DFT results

r2SCAN predicts that the (001) surface of monoclinic SrLaMgHfO₅F [P2₁, monoclinic] has an ionization energy of 4.0 eV.